First-principles data

compound & space group & system & theory & atomic volume [Å³ per atom] \\
\hline
TaNbPd$_{4}$ & Cmmm & biaxial ε$_{∥}$ = +1%, (001) plane & HSEsol & 15.6 \\